Formula; Symmetry; System; Method; Remark; ΔH relative to P21/c [meV atom⁻¹]
titanium(IV) oxide (TiO2); Pca21; pressurized to 7.5 GPa; PW91; doubtful: it includes the strain energy of another functional's geometry; 39.56